DFT results

With DD-r²SCANH, we obtain for the point defect K$_\text{La}^{×}$ in monoclinic LaKSiS$_{4}$ (space group #4) (28 atoms/cell) (remark: doubtful: the moment doesn't fit the electron count, so bands are partly filled on this k-mesh) a calculated widest gap near the Fermi level of 3.676 eV, a calculated gap between filled and empty levels of 0.000 eV, a net spin moment of the cell of 1 μB and a largest spin moment on one atom of 0.288 μB.
Calculations on a (100)-oriented orthorhombic RuTa$_{2}$Sc surface (space group #71) (9.5 Å thick film) with MGGAC yield a work function of 3.49 eV.
Calculations on a (100)-oriented orthorhombic Al$_{2}$MoTi surface (space group #44) (12.2 Å thick film) with DFT (PBEsol) yield a work function of 4.13 eV.
With r²SCAN+rVV10+SOC, we obtain for monoclinic Ti$_{2}$Zr$_{2}$N$_{3}$ (space group #12) a calculated band gap of 0.00 eV.
With HSE06 hybrid DFT, we obtain for monoclinic SnMgCu$_{2}$STe$_{3}$ (space group #8) a calculated band gap of 1.06 eV.
With r2SCAN meta-GGA, we obtain for a neutral Mo vacancy (site 1 of 2) in WMo4N5 (space group P-6m2) (40-atom cell) (remark: doubtful: the cells may differ in a second way, such as a distortion that only some of them made, so their differences needn't come from the stated change) a density of states within about 0.4 eV of the Fermi level of 0.431 states/eV per atom.
With r2SCAN meta-GGA, we obtain for a (10-10)-oriented trigonal AlAg$_{2}$Y$_{3}$ surface (space group #164) (17.5 Å thick film) a work function of 2.97 eV.
Calculations on the point defect V$_\text{Sn}^{×}$ (next to 4 Si) in orthorhombic SnGe$_{2}$Si$_{4}$ (space group #44) (28-atom supercell, referenced to the pure elements) with HSE06 hybrid DFT (remark: doubtful: it includes the strain energy of another functional's geometry) yield a formation energy of 2.45 eV.
Calculations on perovskite YTiO3 (space group Pnma) with r²SCANh yield a calculated widest gap near the Fermi level of 3.054 eV, a calculated gap between filled and empty levels of 1.412 eV and a largest spin moment on one atom of 0.730 μB. Measurements on it find a band gap of 1.0 eV (Mott gap, approximate) and an ordered moment of 0.77 μB (powder, for Ti, low temperature, neutron diffraction).
Calculations on Mg2CoRhSi (space group Pmc21) with MACE-MPA-0 (machine-learned potential) yield a shear modulus (Hill average) of 40.30 GPa, a Young's modulus (Hill average) of 107.2 GPa, a highest zone-centre vibration of the computed cell of 356.4 cm⁻¹, an energy of mixing from Mg2Co2Si and Mg2Rh2Si in the P4/mbm structure of -8.683 meV/atom, a Poisson's ratio (Hill average) of 0.330 and a longitudinal speed of sound in a polycrystal of 5.510 km/s.
Calculations on the point defect S$_\text{N}$ (site 1 of 3) in triclinic Hf$_{5}$ScN$_{5}$ (space group #2) (1 in every 15 substituted) with HSE06 hybrid DFT yield a density of states within about 0.4 eV of the Fermi level of 0.271 states/eV per atom.
Calculations on Pt substituting for Sn in Ti3Sn (space group Pm-3m) (11.1% Pt) with DFT (PBEsol) yield a density of states within about 0.4 eV of the Fermi level of 1.383 states/eV per atom.
With DFT (PBEsol), we obtain for a thin film exposing the (10-10) face of In$_{2}$PdLa$_{3}$Mg$_{3}$ (about 13 Å thick, orientation given in the ordered crystal's axes, with tin in place of the outermost indium) a mean distance to the nearest neighbour of 2.971 Å, a height between the outermost atoms of 11.68 Å and a distance from a replaced site to the nearest atom of the rest of the film of 2.977 Å.
With DFT (PBEsol), we obtain for a (100)-oriented tetragonal NiVBaP$_{2}$ surface (space group #119) (5.8 Å thick film) (remark: doubtful: the cells may differ in a second way, such as a distortion that only some of them made, so their differences needn't come from the stated change) a surface energy of 1.47 J/m².
With DFT (PBEsol), we obtain for a thin film exposing the (010) face of In$_{2}$ZnBa$_{5}$ (about 7 Å thick, orientation given in the ordered crystal's axes, with strontium in place of the outermost barium) a work function of 2.54 eV.
Calculations on the (110) surface of Co2ZnSi (space group P4/mmm) (15.2 Å film) with r²SCAN+rVV10 yield a surface energy of 2.36 J/m².
Calculations on the point defect V$_\text{Zn}^{×}$ in tetragonal AlZnCa$_{4}$ (space group #123) (24-atom supercell, referenced to the pure elements) with PET-MAD-S 1.6 (machine-learned potential) yield a formation energy of 0.89 eV.
Calculations on a neutral Mg vacancy in MgZn3SSe3 (space group Cm) (32-atom cell, from the pure elements) with r2SCAN meta-GGA yield a formation energy of 5.45 eV.
With r2SCAN meta-GGA, we obtain for the point defect Hf$_\text{Zr}$ in hexagonal IrV$_{3}$Zr$_{2}$ (space group #194) (doped with 25% hafnium) a density of states within about 0.4 eV of the Fermi level of 0.922 states/eV per atom.
With BEEF-vdW, we obtain for a (100) film of CaBi2F8 (about 8 Å thick (on the ordered crystal's own axes)) an electron affinity of 4.30 eV.
With r²SCAN+rVV10, we obtain for a (311)-oriented fcc metallic silver surface (12.2 Å thick film) a density of states within about 0.2 eV of the Fermi level of 0.249 states/eV per atom.
Calculations on the point defect V$_\text{Si}^{×}$ in orthorhombic dilithium metasilicate (Li$_{2}$SiO$_{3}$) (space group #36) (36 atoms/cell) with DFT (PBEsol) yield a calculated widest gap near the Fermi level of 4.078 eV and a calculated gap between filled and empty levels of 0.423 eV.
With r²SCAN+rVV10, we obtain for the point defect Se$_\text{Sn}^{×}$ (site 2 of 3) in triclinic PtSn$_{3}$S$_{4}$Se$_{4}$ (space group #1) (24-atom supercell, referenced to the pure elements) (remark: doubtful: it includes the strain energy of another functional's geometry) a formation energy of 2.26 eV.
With HSE06 hybrid DFT, we obtain for hexagonal Al$_{3}$PdMg$_{3}$Ge$_{2}$ (space group #189) a bulk modulus of 82 GPa.